| crystal | system | theory | closest bonding distance of adsorbate O to surface Ge [Å] | largest change in Si-O bond length on adsorption [Å] | largest change in C-O bond length on adsorption [Å] |
|---|---|---|---|---|---|
| Si(OEt)4 adsorbed on bare Ge(100), with buckled dimers (p(2×2)) | coverage 0.78 per nm², intact | r2SCAN+rVV10 | 2.11 | 0.060 | 0.045 |